optB88-vdW//rev-vdW-DF2 gives the reaction SiH2Cl2* → SiH2Cl* + Cl* on Si-terminated C54-TiSi2(111) precovered with 4.4 CH3CH(CH3)O per nm² (1.36 nm² cell) (remark: the same calculation in rev-vdW-DF2 missed its lab check on clean surfaces' barriers; the surface itself rearranges; the layer rearranges into a lower form than its reference; an adsorbed state may be short-lived; the layer has a lower arrangement that the search missed; counts from the reactant's rearranged layer; the top may be too high, as its layer is in a higher form than the reactant's; the search may have missed a lower arrangement of the layer; getting through the layer probably has a higher barrier) a reaction barrier measured from the adsorbed reactant of 1.34 eV.
rev-vdW-DF2 predicts that the reaction MoO2Br2* → MoO2Br* + Br* on Si-terminated tetragonal MoSi2(112) precovered with 5.6 I per nm² (1.24 nm² cell) (remark: this method missed its lab check on clean surfaces' barriers; the surface itself rearranges; the layer rearranges into a higher form than its reference, and a lower one may exist; the search may have missed a lower arrangement of the layer) has a reaction barrier measured from the adsorbed reactant of 1.23 eV, a TS energy vs. gas-phase reactant of -1.09 eV and a difference in gas-referenced transition-state energy between the covered and clean surfaces (covered − clean) of 1.84 eV.
RPBE//rev-vdW-DF2 predicts that the elementary step CC(O)CHC(CF2)O* → CC(O)CHC(CF)O* + F* on the Al/Cu-terminated η2-CuAl(001) surface, with cell axes ordered b < c < a (remark: the surface itself rearranges) has a reaction barrier measured from the adsorbed reactant of 0.28 eV.
optB88-vdW//rev-vdW-DF2 gives the reaction SiH3N(CH3)2* → SiH2N(CH3)2* + H* on Ni/Si-terminated NiSi(111) precovered with 0.6 iPr-dad per nm² (1.54 nm² cell, iPr-dad: 1,4-diisopropyl-1,4-diazabutadiene) (remark: the same calculation in rev-vdW-DF2 missed its lab check on clean surfaces' barriers; an adsorbed state may be short-lived) a reaction barrier measured from the adsorbed reactant of 0.08 eV.
rev-vdW-DF2 gives Al(C2H5)Cl* dissociation into AlCl* and C2H5* on the Al/Ru-terminated RuAl(110) surface (remark: this method missed its lab check; an earlier saddle may be higher) a reaction barrier measured from the adsorbed reactant of 0.25 eV.
r2SCAN+rVV10//rev-vdW-DF2 gives the reaction SiH3N(CH3)2* → N(CH3)2* + SiH3* on the Co/Si termination of CoSi(100) precovered by PF3 at 4.3 per nm² (simulation cell of 1.17 nm² in the surface plane) (remark: the same calculation in rev-vdW-DF2 missed its lab check on clean surfaces' barriers; an adsorbed state may be short-lived; only an estimate, as no saddle converged; the slab's lower magnetic state isn't used) a reaction barrier measured from the adsorbed reactant of 1.88 eV.
r2SCAN+rVV10//rev-vdW-DF2 gives the reaction Ta(HI)NI3* → TaNI3* + HI* on N-terminated ε-TaN(10-11) (remark: the same calculation in rev-vdW-DF2 missed its lab check; only an estimate, as no saddle converged) a reaction barrier measured from the adsorbed reactant of 0.66 eV.
r2SCAN+rVV10//rev-vdW-DF2 predicts that the reaction HCOOH* → HCO* + OH* on Ru(0001) precovered with 1.3 hfac per nm² (1.59 nm² cell, hfac: hexafluoroacetylacetonate) (remark: the same calculation in rev-vdW-DF2 missed its lab check on clean surfaces' barriers; an adsorbed state may be short-lived) has a reaction barrier measured from the adsorbed reactant of 0.41 eV.